First-principles data

crystal, space group, case, theory, remark, E_surf [J/m²]
MgCd2S3(010), Cmc2_1, 3.5 Å thick film, HSE12s, doubtful: it includes the strain energy of another functional's geometry, 0.3
Au2In6Sn(10-10), P-3m1, 12.1 Å thick film, SevenNet-0 (machine-learned potential), -, 0.4
ErNiAl(10-10), P-62m, 6.0 Å thick film, BEEF-vdW, doubtful: it includes the strain energy of another functional's geometry, 1.3
Nb2AuC(11-20), R3m, 9.4 Å thick film, DFT-PBEsol, -, 2.5
NiAgAl2(110), P4/mmm, 12.3 Å thick film, DFT (LDA), doubtful: it includes the strain energy of another functional's geometry, 1.5
Sr2Ag3In6(10-10), P-62m, 14.6 Å thick film, PET-MAD-S 1.6 (machine-learned potential), -, 0.7
IrInO4(110), I4_1md, 7.0 Å thick film, optB88-vdW, doubtful: it includes the strain energy of another functional's geometry, 1.3
WIr3Co2(110), C2/m, 7.6 Å thick film, SevenNet-l3i5 (machine-learned potential), -, 3.1
CoCu3Al6(11-20), P3m1, 4.1 Å thick film, WC, doubtful: it includes the strain energy of another functional's geometry, 1.6
Y2Co2Zn(100), Immm, 6.1 Å thick film, N12, doubtful: it includes the strain energy of another functional's geometry, 1.6
Nb8Au(110), I4/mmm, 20.5 Å thick film, MACE-MPA-0 (machine-learned potential), -, 2.3
Sr2CN2F2, P-3m1, "(11-20) surface, 8.0 Å film", DFT-r2SCAN, -, 0.6
LaSeO3F(010), P2_1/m, 3.7 Å thick film, vdW-DF3-opt2, doubtful: it includes the strain energy of another functional's geometry, 0.5
BaRhO6I(11-20), P312, 7.9 Å thick film, SevenNet-l3i5 (machine-learned potential), -, 0.6
ordered InAs0.5Sb0.5(110), I-42d, 13.4 Å thick film, PET-OMAD-S (machine-learned potential), -, 0.5
Zr5Ru4Cu, P4/mmm, "(101) surface, 12.6 Å film", DFT-r2SCAN, -, 2.5
LaPtBN, P4/nmm, "(100) surface, 3.8 Å film", DFT-PBEsol, -, 1.5
RhAg2Zn5(100), I4/mmm, 5.9 Å thick film, DFT-PBEsol, -, 1.3
Au2Ag8In(110), C2/m, 7.9 Å thick film, SevenNet-0 (machine-learned potential), -, 0.8
Pt4PdZn5, P4/mmm, "(110) surface, 8.0 Å film", DFT-PBEsol, -, 1.9
K3WS4(001), I-43m, 11.4 Å thick film, MACE-MPA-0 (machine-learned potential), -, 0.2
Cd4HgSe2Te3, R3m, "(010) surface, 4.5 Å film", DFT-PBEsol, -, 0.2
Ba4Au3(0001), R-3m, 9.1 Å thick film, SCAN+rVV10, doubtful: it includes the strain energy of another functional's geometry, 0.4
ordered In0.5Al1.5NAs(11-20), P3m1, 7.3 Å thick film, DFT (LDA), doubtful: it includes the strain energy of another functional's geometry, 0.6
CaNi2Ga(10-10), P6_3/mmc, 7.1 Å thick film, DFT-PBEsol, -, 1.7
CaAuAl(100), P4/nmm, 6.4 Å thick film, DFT-HSE06, doubtful: it includes the strain energy of another functional's geometry, 1.0
Pb2SnSSe2(11-20), P-3m1, 8.5 Å thick film, DFT-HSE06, doubtful: it includes the strain energy of another functional's geometry, 0.2
Ba2PoMnO6(110), Fm-3m, 5.8 Å thick film, r2SCAN+rVV10, not the ground state; doubtful: it includes the strain energy of another functional's geometry, 1.1
NbMo4Cr(101), P4/mmm, 11.8 Å thick film, DFT-r2SCAN, -, 3.2
Sc2AsS(11-20), R-3m, 5.6 Å thick film, DFT-r2SCAN, -, 1.3
Sc6FeSe2(10-10), P-62m, 19.0 Å thick film, HISS, doubtful: it includes the strain energy of another functional's geometry, 0.4
Sc4SbTe3, I4/mmm, "(100) surface, 8.7 Å film", DFT-HSE06, doubtful: it includes the strain energy of another functional's geometry, 0.4